[Ba(NO3)(OH)(H2O)7] dissolved in water, roughly tricapped trigonal prismatic, singlet, ligand bound by 1 O; ligand, in any protonation state: nitrate by ωB97M-V/SMD//B3LYP-D4 with no outer waters -> partial charge on Ba from IAO population analysis 1.83 e, IAO fragment charge of the NO3 ligand -0.91 e, average IAO charge per water ligand -0.05 e, IAO charge on the hydroxide ligand -0.58 e, highest IAO charge on any H atom 0.425 e